Formula; System; Theory; Remark; E_pot − E_pot(slab at rest, projectile at ∞) [eV]
Si(110) surface with every top-layer atom capped by a single H; one impact of a neutral 25 eV Ar atom, incident along the normal, on a line that passes 1.30 Å from H 1.2 Å above the top and 1.31 Å from Si at the top, slab at 0 K, at the moment of the greatest force on the projectile; RPBE on r2SCAN geometries; "not checked against measurements; one trajectory, not a mean"; 15.41
hydroxylated (1̄11) surface of monoclinic HfO₂, with 2.3 terminal and 2.3 bridging OH per nm², after 3.1 OH per nm² have been exchanged for Cl; one impact of a neutral 25 eV Ar atom, incident along the normal, aimed at a point 0.1 Å from the highest Hf atom, on a line that passes 1.87 Å from O at the top and 0.10 Å from Hf 1.0 Å below the top, slab at 0 K, at the moment of the greatest force on the projectile; r2SCAN+rVV10 on r2SCAN geometries; "not checked against measurements; one trajectory, not a mean"; 19.75